ZnY6Ca4Ge6 (No. 162) by r²SCAN -> atomic volume 25.1 Å^3/atom
Ti6Mo9CuZnGe4C12 (P3) by r²SCAN -> atomic volume 11.9 Å^3/atom
PtCo3 (No. 11) by r²SCAN -> atomic volume 12.1 Å^3/atom
RbBaPbF5 (Cc) by r2SCAN+U -> atomic volume 21.8 Å^3/atom
Ca2MgScAlSiS8 (P21/m) by r²SCAN -> atomic volume 22.9 Å^3/atom
Bi5La3O12 (No. 1) by r2SCAN+U -> atomic volume 18.3 Å^3/atom
Si4P2S5 (No. 132) by HSE -> atomic volume 38.9 Å^3/atom
BeSi2Te (R3m) by r2SCAN+rVV10 -> atomic volume 21.2 Å^3/atom